1. TlMg2OsO6 in P-1, triclinic: DFT-HSE06 formation energy -1.6 eV per atom
2. TbPtIn in P-62m: DFT-r2SCAN formation energy -1.1 eV per atom